First-principles data

formula & symmetry & case & theory & remark & result \\
\hline
LaYTa2O8 & P2 & 1 + 1 superlattice & DFT-HSE06 & - & average distance from Y to its 8 nearest neighbors 2.416 Å; average distance from La to its 8 nearest neighbors 2.483 Å \\
HfZrTi$_2$N$_4$ & P2/m, monoclinic & - & PET-MAD-S 1.6 (machine-learned potential) & - & heat of formation -1.94 eV/atom \\
Y2Si3Ge3 & C2/m & 2 + 2 superlattice & DFT-HSE06 & - & average volume per atom 19.7 A^3/atom \\
Ru2BC & P-6m2 & 3 + 3 superlattice & MS-PBEl & - & heat of formation 0.15 eV/atom \\
SrCuAlN & P4/nmm, tetragonal & - & DFT-HSE06 & doubtful & D(E) averaged from about 0.4 eV below to about 0.4 eV above E$_F$ 0.232 states/eV per atom \\
AlGaN$_2$ & P3m1, trigonal & 2/2 superlattice & DFT (LDA) & - & average volume per atom 10.9 A^3/atom \\
MgMnMo$_2$O$_8$ & P2, monoclinic & 1/1 superlattice & SCAN+rVV10 & doubtful: it includes the strain energy of another functional's geometry & heat of formation -2.42 eV/atom \\
ScRh$_2$NiB & P4/mmm, tetragonal & - & DFT-r2SCAN & - & heat of formation -0.75 eV/atom \\
Ti$_2$Fe$_2$Ni$_2$GaAl & P$\bar{4}$m2, tetragonal & - & DFT-r2SCAN & doubtful: it includes the strain energy of another functional's geometry & heat of formation -0.43 eV/atom \\
NiPtO4 & P-3m1 & 1 + 1 superlattice & DFT-HSE06 & - & electron effective mass 1.10 m_e \\
HfMn$_2$AsP & P4/mmm, tetragonal & 1/1 superlattice & PET-OMat-S (machine-learned potential) & - & average volume per atom 14.1 A^3/atom \\
MgSiAsP & P$\bar{4}$, tetragonal & 2/2 superlattice & r2SCANh & - & calculated bandgap energy 2.00 eV \\
CoAlGe & Pnma, orthorhombic & - & PET-OMat-S (machine-learned potential) & - & average volume per atom 14.6 A^3/atom \\
PdCuTe$_2$Se$_2$ & P2, monoclinic & 4/4 superlattice & SevenNet-0 (machine-learned potential) & - & heat of formation -0.18 eV/atom \\
Hf$_2$InC & R$\bar{3}$m, rhombohedral & - & DFT-PBEsol & - & D(E) averaged from about 0.4 eV below to about 0.4 eV above E$_F$ 0.277 states/eV per atom \\
TaNbPt$_2$Se$_6$Te$_2$ & P3m1, trigonal & 1/1 superlattice & HISS & - & D(E) averaged from about 0.4 eV below to about 0.4 eV above E$_F$ 0.271 states/eV per atom \\